Simulation summary

r²SCAN+rVV10 gives Ag(111) on Si-ended RuSi(111) (caesium chloride structure) a work of separation of 2.15 J/m², a work of adhesion (at most twice the metal's surface energy) of 2.15 J/m², a contact angle of 42 degrees and a spacing of 2.04 Å. r²SCAN+rVV10 gives Imm2 Cu2GeTe3(010) on P63/mmc BaAgP(10-12) a shortest distance across of 2.25 Å and an interface dipole of 1.67 eV. r2SCAN predicts that ZnO (0001̄) contacted by Pt₂Ga₃ has an interface energy of 1.00 J/m². r²SCAN+rVV10 predicts that orthorhombic Ca₂Ga₂O₅ (010) on top of orthorhombic MgTi₂O₅ (001) has a work of separation of 2.03 J/m², a shortest distance across of 1.85 Å and an interface dipole of -0.14 eV. r2SCAN gives Sb impurity on a mixed (Ge,Si) site at the interface between NiSi₀.₅Ge₀.₅(010) and Si₀.₅Ge₀.₅(001) (1.62×10¹⁴ cm⁻²) (remark: an idealized interface; this method failed its lab check) an energy relative to the main interface site (in place of Si, in the interior of Si0.5Ge0.5) of 0.89 eV, an energy relative to the main interface site (in place of Ge, in the interior of Si0.5Ge0.5) of 0.86 eV, an energy relative to the main interface site (in place of Si, in the seventh atomic layer of Si0.5Ge0.5) of 0.72 eV, an energy relative to the main interface site (in place of Ge, in the third atomic layer of Si0.5Ge0.5) of 0.30 eV, an energy relative to the main interface site (in place of Ge, in the second atomic layer of Si0.5Ge0.5) of 0.14 eV and an energy relative to the main interface site (in place of Si, in the second atomic layer of Si0.5Ge0.5) of 0.13 eV. r²SCAN+rVV10 predicts that 2L-PbSb₂S₄ has a normal stiffness of 37.2 GPa/nm, a shear stiffness of 14.5 GPa/nm and a gap between the layers' outermost nuclei of 2.802 Å. r²SCAN with HSE06 band edges gives a crystalline Ru₃Tc/a-ZrO₂ gate stack, with 7 O/nm² at the interface (remark: a learned potential made the glass; doubtful) a hole barrier of 2.786 eV. r²SCAN+rVV10 predicts that loellingite FeAs₂ (010) on top of orthorhombic CsCuO (110) has a work of separation of 0.38 J/m², a shortest distance across of 3.59 Å and an interface dipole of 3.06 eV. r²SCAN+rVV10 predicts that tetragonal YSi₂ (001) on top of hexagonal BaAgP (101̄0) has a shortest distance across of 2.19 Å and an interface dipole of 0.86 eV. r²SCAN+rVV10 gives cubic Nb₃Sn (100) on top of double perovskite Ca₃WO₆ (010) (remark: this method failed a lab check: work of separation) a work of separation of 1.94 J/m². r²SCAN+rVV10 gives Sr (001) on baddeleyite-structured ZrO₂ (001) (remark: this method failed its lab check) a work of separation of 1.36 J/m², a work of adhesion (at most twice the metal's surface energy) of 0.84 J/m² and a contact angle of 0 degrees. r²SCAN+rVV10 predicts that tetragonal Bi₂OS₂ (001) on top of cubic InSb (110) has a work of separation of 0.26 J/m², a shortest distance across of 3.56 Å and an interface dipole of 0.14 eV.